- bulk GaSb (F-43m) in which 1.56% of the antimony sites are occupied by selenium (impurity density 2.7×10²⁰ cm⁻³), periodic array of neutral dopants, at the undoped r2SCAN+rVV10 lattice, no spin-orbit coupling: TASK on r2SCAN geometries (remark: not checked against measurements) Fermi level relative to the conduction band minimum in the rigid-band model of the undoped host with the same number of electrons 0.431 eV, rigid-band density of states at the Fermi level of the undoped host at the same electron concentration 2e+21 per eV per cm³